Simulation summary

We ran rev-vdW-DF2 on SiH2Cl2 on CoSi2(111) with Si termination and an Co precoverage of 5.4 per nm² (periodic surface cell of 1.12 square nanometres) (remark: this method missed its lab check on clean surfaces; an adsorbed state may be short-lived; it may split as it lands) and found that its adsorption energy (negative values indicate binding) is -2.40 eV.
We ran ωB97M-V//r²SCAN+rVV10 on the reaction O-GaEt2* + H2O → O-GaEt(OH)* + C2H6 (co-reactant's ligand exchange; following O-H* + GaEt3 → O-GaEt2* + C2H6; the grafted Ga is bonded to one O and one OH of the surface) on hydroxylated wurtzite ZnO(0001), with 5.6 bridging OH per nm² (1.08 nm² cell) (remark: r2SCAN+rVV10 missed its lab check on barriers; a higher saddle may lie on the way; the barrier may be largely the molecule's release from another site; the polar slab has an unscreened field; the saddle covers only a later part of the step; the saddle covers only part of the step) and found that its barrier for the back reaction of the adsorbed products is 1.67 eV.
When an In atom (bonded to 6 O at 2.10 to 2.60 Å) in amorphous ternary oxide containing indium and gallium in a mole ratio of 2 to 1 (quenched structure 3, no defects) is calculated with HSE06 on r²SCAN geometries (remark: such values missed their lab check, which had only other elements; a learned potential made the glass), the ¹¹⁵In nuclear quadrupole coupling constant (C_Q) is 125 MHz.
We ran r²SCAN ΔSCF on r²SCAN+rVV10 geometries on a C atom (bonded to 3 H and C; one of 3 alike) of intact adsorbed dicobalt hexacarbonyl tert-butylacetylene on clean m-HfO2(-111) (at a coverage of 0.76/nm²) (remark: not checked against measurements; at best metastable, as a reacted form is lower) and found that its core-level C 1s binding-energy shift (relative to C bonded to 3 H and C in gaseous CCTBA) is -0.98 eV, its initial-state part of the C 1s shift (relative to C bonded to 3 H and C in gaseous CCTBA) is -0.27 eV and its final-state (screening) part of the C 1s shift (relative to C bonded to 3 H and C in gaseous CCTBA) is -0.71 eV.
We ran rev-vdW-DF2 on the reaction Ni(EtCp)2(g) + 2 SiH2I2(g) → NiSi2(s) + 2 cyclo[C(CHCH3)CHCHCHCH](g) + 3 H2(g) + 2 I2(g) (remark: this method missed its lab check, putting depositions too far uphill) and found that its reaction energy without zero-point or thermal corrections is 2.70 eV, its free energy of reaction, ΔGr, at 200 °C and a partial pressure of 1 bar for each gas is 0.02 eV, its free energy of reaction, ΔGr, at 300 °C and a partial pressure of 1 bar for each gas is -0.46 eV and its free energy of reaction, ΔGr, at 400 °C and a partial pressure of 1 bar for each gas is -0.94 eV.
When gaseous MnCp(CO)2(N2)⁻ (doublet, in loosely held pieces, anion of: dicarbonyl(cyclopentadienyl)(dinitrogen)manganese) is calculated with ωB97X-D3(BJ), the q_Hirshfeld(Mn) is -0.03 e and the Hirshfeld spin population ρ_spin(Mn) is 1.31.
We ran r2SCAN on InSb (F-43m) with C on 3.12% of the Sb sites (4.5×10²⁰ cm⁻³) (periodic array of neutral dopants, at the undoped r2SCAN+rVV10 lattice, no spin-orbit coupling) (remark: not checked against measurements; the doped cell's gap is inverted) and found that its rms hole–defect scattering matrix element of the dopant multiplied by supercell volume Ω, for q = 0.48 Å⁻¹ at 0.25 eV from the valence band maximum is 86 eV Å³.
We ran r2SCAN on an O atom (bonded to 1 In and 3 Zn; 3.26 Å from the defect) at an O vacancy with one H 3.1 Å away (charge -1; as H on metal; the missing O was bonded to 1 In, 1 Ga and 2 Zn; the metals nearest to the vacant site are In at 1.7 Å, In at 2.1 Å, Zn at 2.2 Å, Ga at 2.7 Å and Zn at 3.2 Å) in non-crystalline In–Ga–Zn oxide with [In]:[Ga]:[Zn] = 1:1:2 (remark: such values missed their lab check; a learned potential made the glass; metals trap two of the electrons, and in HSE06 such forms are almost never as stable as charge +1; includes a lasting rearrangement of the glass) and found that its ¹⁷O quadrupolar coupling constant C_Q is -0.95 MHz and its EFG asymmetry parameter η is 0.80.